SevenNet-0 (machine-learned potential) run on SnGe3Te4 (Pm) (remark: doubtful: it includes the strain energy of another functional's geometry) finished: enthalpy of formation = -0.13 eV per atom
r2SCAN+D3(BJ)-ATM run on GaSbSe2Te (R3m, rhombohedral) (remark: doubtful: it includes the strain energy of another functional's geometry) finished: enthalpy of formation = -0.28 eV per atom
PW91 run on AuCoSi2 (Pmn21, orthorhombic) (remark: doubtful: it includes the strain energy of another functional's geometry) finished: enthalpy of formation = -0.09 eV per atom
RPBE run on K2OsCl5Br (I4mm) finished: enthalpy of formation = -1.25 eV per atom
r²SCAN run on BrNbP (P-6m2, hexagonal) (remark: doubtful: it includes the strain energy of another functional's geometry) finished: enthalpy of formation = -0.42 eV per atom
vdW-DF run on CdO3Si (C2/m, monoclinic) (remark: doubtful: it includes the strain energy of another functional's geometry) finished: enthalpy of formation = -2.01 eV per atom [experimental value: CdO3Si (phase not stated): formation enthalpy -1189 kJ/mol (298 K)]
SevenNet-l3i5 (machine-learned potential) run on O4SiTe (Cmmm, orthorhombic) finished: enthalpy of formation = -1.54 eV per atom
rVV10 run on hexagonal SeZn finished: enthalpy of formation = -0.68 eV per atom [experimental value: SeZn (F-43m): formation enthalpy -163 kJ/mol, or -0.8447 eV/atom (298 K)]
rev-vdW-DF2 run on Se4TaW (P-6m2, hexagonal) finished: enthalpy of formation = -0.67 eV per atom
PBE+D3(BJ) run on ReWS2Se2 (P3m1) finished: enthalpy of formation = -0.49 eV per atom
LDA run on ScAl7N8 (Cm) (remark: doubtful: it includes the strain energy of another functional's geometry) finished: enthalpy of formation = -1.78 eV per atom
LDA run on CdCu3S4 (P4mm) (remark: doubtful: it includes the strain energy of another functional's geometry) finished: enthalpy of formation = -0.07 eV per atom
PET-OMAD-S (machine-learned potential) run on AsI4Tl (Cmmm, orthorhombic) finished: enthalpy of formation = -0.40 eV per atom
vdW-DF-cx run on Nb3S7TaTe (Cm, monoclinic) finished: enthalpy of formation = -1.21 eV per atom
GGA-PBE run on NbO8Ti2Zr (I-4m2, tetragonal) (remark: doubtful: it includes the strain energy of another functional's geometry) finished: enthalpy of formation = -2.90 eV per atom
PET-OMat-S+D3(BJ) (machine-learned potential) run on C2InTa (P63mc, hexagonal) finished: enthalpy of formation = 0.51 eV per atom
GGA-PBE run on NbO8SbSr4 (C2/m, monoclinic) finished: enthalpy of formation = -2.47 eV per atom
PET-MAD-S 1.6 (machine-learned potential) run on BiSe2 (Pa-3, cubic) (remark: doubtful: it includes the strain energy of another functional's geometry) finished: enthalpy of formation = -0.10 eV per atom
MACE-MPA-0 (machine-learned potential) run on Al2TiW (Pmmm, orthorhombic) finished: enthalpy of formation = -0.25 eV per atom
PW91 run on AuNi2Sn (Amm2) finished: enthalpy of formation = 0.04 eV per atom
GGA-PBE run on Nb2SiN (P4/mmm) finished: enthalpy of formation = -0.16 eV per atom
GGA-PBE run on SnO2 (I-4) finished: enthalpy of formation = -1.24 eV per atom [experimental value: SnO2 (rutile, P42/mnm): formation enthalpy -138.8 kcal/mol]
revTPSS run on MoSe2Te2W (P3m1, trigonal) (remark: doubtful: it includes the strain energy of another functional's geometry) finished: enthalpy of formation = -0.39 eV per atom
SevenNet-0 (machine-learned potential) run on As4Ga2In4NP (C222, orthorhombic) finished: enthalpy of formation = -0.13 eV per atom
rev-vdW-DF2 run on Ge4SSe2Te (Pm, monoclinic) finished: enthalpy of formation = -0.22 eV per atom
r²SCAN run on ReRh3 (P63/mmc, hexagonal) (remark: doubtful: it includes the strain energy of another functional's geometry) finished: enthalpy of formation = -0.08 eV per atom
LDA run on CuO2Sn (P4/nmm, tetragonal) finished: enthalpy of formation = -0.97 eV per atom
r2SCAN+rVV10 run on AsBiPb2S6 (C2/m, monoclinic) (remark: doubtful: it includes the strain energy of another functional's geometry) finished: enthalpy of formation = -0.26 eV per atom
PET-MAD-S 1.6 (machine-learned potential) run on Br2FNaSn (P4/mmm, tetragonal) finished: enthalpy of formation = -1.57 eV per atom
GGA-PBE run on PtCo2Si6 (Immm) finished: enthalpy of formation = -0.46 eV per atom
GGA-PBEsol run on B2MnNiP2 (Pm, monoclinic) finished: enthalpy of formation = -0.10 eV per atom
SevenNet-0 (machine-learned potential) run on KO6ScTi2 (Pmm2, orthorhombic) finished: enthalpy of formation = -3.00 eV per atom